Computed values

r2SCAN+rVV10 run on (111)-oriented ZrAsS surface in P4/nmm finished: vacuum work function = 3.8 eV
r2SCAN+rVV10 run on Li5KO3 in P4/nmm finished: E_f = -1.9 eV/atom
VASP (PBEsol with hybrid band edges) run on as-grown Ge:Ga (Ga concentration 10^18.1 cm⁻³, growth at 575 °C) finished: log₁₀ of the free-hole density nh in cm⁻³ = 18.10, thermodynamic supersaturation = -0.848 eV
B3LYP-D3(BJ) run on SnMe2(NMe2)(NEt2), 200 °C finished: oxide-surface transition-state energy = -0.63 eV, reaction energy E_rxn on the oxide substrate = -0.73 eV
DFT-r2SCAN run on NaBH3 in C2/c finished: E_f = -0.4 eV/atom
r2SCAN+U, scaled to measurement run on clinopyroxene ZnCaGe2O6 in C2/c finished: Mn²⁺ luminescence energy from r2SCAN+U = 1.84 eV
DFT-PBE run on Li2BaGe in Pmmn, (011) surface finished: vacuum work function = 2.0 eV
DFT-r2SCAN run on YZr3Si4 in Pmmn finished: atomic volume = 19 Å³/atom